Simulation summary

Compound & Space group & Case & Theory & Remark & Result & experimental value \\
\hline
HfGeTe & P4/nmm, #129 & - & r2SCAN & - & N(E) within ~0.2 eV of E$_F$ 0.176 states/eV per atom & - \\
C54 titanium digermanide & Fddd, #70 & (001) surface plane, film 10.9 angstroms in thickness & WC & - & N(E) within ~0.2 eV of E$_F$ 0.737 states/eV per atom & - \\
FeCoNi2 & P-3m1 & (11-20) surface, 4.9 Å film & optB88-vdW & - & theoretical VBM–CBM gap 0.00 eV & - \\
V$_2$ZnN & R-3m, #166 & (11-20) surface plane, film 4.3 angstroms in thickness & PBEsol & - & E$_{surf}$ 2.54 J/m^2 & - \\
NaTl$_2$BiI$_6$ & R3, #146 & Pb-on-Tl substitution (site 1 of 2), 12.5% Pb-doped & r2SCAN & - & a-axis lattice constant 8.443 Å; c-axis lattice parameter 21.61 Å; doped-site bond distance d$_{avg}$, averaged over the 6 nearest neighbours 3.290 Å; per-atom volume change ΔV/V$_0$ 0.371 % & - \\
Hf$_5$Zr$_2$N$_2$ & C2/m, #12 & (010) surface plane, film 4.4 angstroms in thickness & PET-OMat-S (machine-learned potential) & - & E$_{surf}$ 1.41 J/m^2 & - \\
Hf3ZrN4 & P-6m2 & neutral Zr vacancy, 32-atom cell & r2SCAN & - & average outward displacement of the defect's nearest neighbors 0.088 Å; maximum host-atom displacement 0.089 Å & - \\
Sc$_4$Pd$_2$AuAg & R-3m, #166 & neutral Pd antisite on the Au site, 32-atom host supercell, chemical potentials taken from the elemental phases & PBEsol & - & energy of formation -0.15 eV & - \\
Na$_5$HCl$_4$ & I4/mmm, #139 & (100) surface plane, film 5.9 angstroms in thickness & HSE06 & - & ionization potential 5.34 eV & - \\
silver selenide & Pnma, #62 & (010) surface plane, film 7.2 angstroms in thickness & PBEsol+D3(BJ) & - & theoretical VBM–CBM gap 0.00 eV & bulk Ag2Se (β): band gap = 0.07 eV \\
NaCuCd4In2S8 & Amm2 & - & WC & - & directionally averaged hole effective mass (harmonic mean) 0.326 m_0; ΔE$_{mix}$ vs. Fmm2 NaCd$_2$InS$_4$ and Fmm2 CuCd$_2$InS$_4$ 14.38 meV atom⁻¹ & - \\
TlTaSe3 & Pnma & (010) surface, 3.6 Å film & PBEsol & - & ionization potential 5.99 eV & - \\
Pt$_2$SnSb$_3$ & Pm, #6 & neutral vacancy on the Sb sublattice (site 3 of 3), calculated in a cell of 24 atoms & PBEsol & - & N(E) within ~0.4 eV of E$_F$ 0.401 states/eV per atom & - \\
La$_2$Ni$_2$In & P4/mbm, #127 & (100) surface plane, film 3.8 angstroms in thickness & r2SCAN & doubtful & work function 2.39 eV & - \\
Ti$_3$Cu$_2$ & I4/mmm, #139 & (110) surface plane, film 8.7 angstroms in thickness & HSE06 & - & N(E) within ~0.2 eV of E$_F$ 0.654 states/eV per atom & - \\
RhAsP & P1, #1 & neutral vacancy on the P sublattice (site 2 of 2), 36-atom host supercell, chemical potentials taken from the elemental phases & PBEsol & - & energy of formation 3.19 eV & - \\